We ran DD-PBE0 on HSE06 geometries on a defect pair of a Cu atom occupying a Zn lattice site and a S atom occupying an O lattice site in ZnO (charge +2, spin 1/2, about C1 symmetry, nucleus: Cu with 2 O at 1.82 Å, 1 S at 2.18 Å and 2 Zn at 2.59 to 2.72 Å, part of the defect and with the most spin) (remark: not checked against measurements) and found that its C$_{Q}$(⁶³Cu) is -36.2 MHz.